| formula | space group | system | method | remark | theoretical bandgap energy [eV] | observed |
|---|---|---|---|---|---|---|
| IrCuS3 | C2/m, monoclinic | - | r2SCAN | - | 0.00 | - |
| CaIr2RhAl4 (10-10) surface | R-3m, rhombohedral | 3.6 Å slab | r2SCAN | - | 0.00 | - |
| Ag5Sn (010) surface | Cmmm, orthorhombic | 18.1 Å slab | r2SCAN | - | 0.00 | - |
| Ba2LaO3 (010) surface | Immm, orthorhombic | 10.6 Å slab | HSE06 | - | 0.00 | - |
| La2Cu2O5 (010) surface | Pbam, orthorhombic | 10.4 Å slab | TM | - | 0.00 | - |
| ScPtSn | P6_3mc, hexagonal | - | HSE06 | - | 0.00 | - |
| CsMnBr3 | P63/mmc | (10-10) surface, 13.1 Å film | HISS | not the ground state | 4.86 | - |
| TaW2MoN4 | P-6m2, hexagonal | - | vdW-DF2 | - | 0.00 | - |
| tetragonal CeC2 | I4/mmm | (110) surface, 10.5 Å film | r2SCAN | - | 0.00 | bulk CeC2 (CaC2 type, I4/mmm): band gap 0 eV (metallic, no gap) |
| Tl2ReBr6 | C2/m | sheet, 2 layers | HSEsol | not the ground state | 2.10 | - |
| MoGeSi (100) surface | P4/nmm, tetragonal | 3.4 Å slab | PBEsol | - | 0.00 | - |
| Sc2RuSn | P4/mmm | (110) surface, 6.8 Å film | r2SCAN | - | 0.00 | - |
| TiMnO4 | I-4m2 | (100) surface, 3.7 Å film | r2SCAN | - | 1.24 | - |
| Pd2AuBi | - | (110) film, about 9 Å thick | r2SCAN | - | 0.00 | - |
| SrMgPdAg (11-20) surface | R3m, rhombohedral | 11.5 Å slab | HISS+SOC | - | 0.00 | - |
| Zr2Ti3Ni2 (010) surface | C2/m, monoclinic | 9.7 Å slab | r2SCAN | - | 0.00 | - |
| Ca3Sn | P63/m | - | HSEsol | - | 0.00 | - |
| WCr (001) surface | P4/nmm, tetragonal | 12.0 Å slab | HSE06 | - | 0.00 | - |
| Ag4Cu (001) surface | Cmcm, orthorhombic | 6.0 Å slab | HSE06 | - | 0.00 | - |
| BaGa2Si2 (100) surface | Cmcm, orthorhombic | 8.5 Å slab | v2-sregTM | - | 0.00 | - |
| Cd5S2Se3 (100) surface | C2, monoclinic | 14.2 Å slab | r2SCAN+rVV10 | - | 1.09 | - |
| Pd4Si | P4/nbm, tetragonal | - | HISS | - | 0.00 | - |
| Ti3Cu2 | I4/mmm | (110) surface, 4.3 Å film | LDA | - | 0.00 | - |
| Pd3Ag4 | Immm | (100) surface, 7.0 Å film | HSE06 | - | 0.00 | - |